(N2)_i in low-density a-InGaZnO4 (ρ = 5.53 g cm⁻³) (mean over sites beside voids) was studied in r2SCAN + transition-state theory (remark: a learned potential made the glass; not checked against measurements; a lower hop is often missed; one hop doesn't show how mobile it is), where its common logarithm of the N2 jump rate over the lowest barrier, per second, 100 °C, charge state 0 equals -11.9, its common logarithm of the N2 jump rate over the lowest barrier, per second, 250 °C, charge state 0 equals -5.3 and its common logarithm of the N2 jump rate over the lowest barrier, per second, 400 °C, charge state 0 equals -1.7.
an O vacancy that has trapped two H in amorphous In–Ga–Zn oxide of composition In:Ga:Zn = 1:3:2 (site average) was studied in r2SCAN + transition-state theory (remark: a learned potential made the glass; not checked against measurements; leaves out hops that are too fast for the theory, which lowers the mean), where its log10 of the jump rate in Hz at 250 °C, lowest-barrier H hop between metal neighbours, charge state 0 equals 6.8 and its log10 of the jump rate in Hz at 400 °C, lowest-barrier H hop between metal neighbours, charge state 0 equals 8.2.